Within PBEsol, an adsorbed tantalum cluster of 3 atoms on clean α-Al$_{2}$O$_{3}$(0001) (unreacted adsorbed state) (remark: the same calculation in r2SCAN+rVV10 missed its lab check) is found to have an energy of the heaped or upright form less the flat-lying form of 2.95 eV. Ag_5 cluster on the clean distorted cubic TaN(100) surface (unreacted adsorbed state) was studied in RPBE (remark: the same calculation in r2SCAN+rVV10 missed its lab check; a larger cell may hold a lower, longer shape; a soft, vacancy-free slab, unlike the real crystal), where its energy of the heaped or upright form less the flat-lying form equals 0.20 eV. Ag6 cluster on Cu(111) (unreacted adsorbed state) was studied in RPBE (remark: the same calculation in r2SCAN+rVV10 missed its lab check; a larger cell may hold a lower, longer shape), where its energy of the heaped or upright form less the flat-lying form equals 0.22 eV. a supported Rh3 cluster on low-cristobalite SiO$_{2}$(101) covered with OSiMe3 at 2.4 groups/nm² and OH at 2.4 groups/nm² (unreacted adsorbed state) was studied in r2SCAN+rVV10 (remark: this method missed its lab check; may include a change of the surface itself; an atom lies within the surface; rests on an intact structure that is metastable against reacting with the surface; the flat form isn't level), where its energy of the heaped or upright form less the flat-lying form equals 0.15 eV.